Mo₆Fe₆LaSr₁₁O₃₆ [P1] | r2SCAN+U | energy above the convex hull 5 meV atom⁻¹ | crystal density 5.78 g/cm³